DFT results

HSE06 run on strontium technetium oxide (SrTcO₃) (Imma, #74) finished: D(E) averaged from about 0.4 eV below to about 0.4 eV above EF = 0.527 states/eV per atom